Calculated properties

Formula & Space group & Case & Method & CBM depth below vacuum [eV] & experimental value \\
\hline
Y2O3 & Pccn & (010) surface, 6.1 Å film & PBEsol & 3.07 & Y2O3 (Ia-3): electron affinity 1.84 eV \\
Zn$_{2}$AsI & P3m1 & (11$\bar{2}$0) surface, 4.2 Å thick & HSE06@PBE & 2.76 & - \\
CsKSnCl6 & F-43m & (110) surface, 11.2 Å film & HSE06@PBE & 4.32 & - \\
Pb$_{2}$SnS$_{3}$ & P2$_{1}$/m & (010) surface, 8.4 Å thick & PBE & 3.25 & - \\
ZrSn$_{2}$S$_{6}$ & - & 2D sheet & revPBE & 5.62 & - \\
Li$_{2}$GeO$_{3}$ & Cmc2$_{1}$ & (100) surface, 4.8 Å thick & PBEsol & 2.38 & - \\
CaCl2 & Fm-3m & (110) surface, 9.4 Å film & HSE06@PBE & 1.38 & - \\
Sn$_{2}$GeSe$_{6}$ & R$\bar{3}$ & 2D sheet, 2L & MS2 & 5.40 & - \\